DFT results

| Formula | System | Method | Result |
|---|---|---|---|
| isolated neutral Si–Br diatomic system | unrestricted formalism, lowest electronic state obtained | scalar-relativistic r2SCAN | expectation value of S² (0.2 Å apart) 0.75; expectation value of S² (0.25 Å apart) 8.75; expectation value of S² (0.3 Å apart) 8.75; expectation value of S² (0.35 Å apart) 3.76; expectation value of S² (0.4 Å apart) 3.76; expectation value of S² (0.45 Å apart) 3.76 |
| isolated neutral Cr–Sb diatomic system | unrestricted formalism, lowest electronic state obtained | scalar-relativistic r2SCAN | expectation value of S² (2.2 Å apart) 5.02; expectation value of S² (2.4 Å apart) 5.34 |